Ga3Se4 (P-43m, no. 215), neutral Se monovacancy (V_Se), 28-atom simulation cell by TM => density of states N(E) averaged over approximately E_F ± 0.4 eV 0.041 states/eV per atom
CGeSi (P1, no. 1), neutral antisite Si on the Ge sublattice (Si_Ge) (site 1 of 4), 48-atom simulation cell by LDA => density of states N(E) averaged over approximately E_F ± 0.4 eV 0.133 states/eV per atom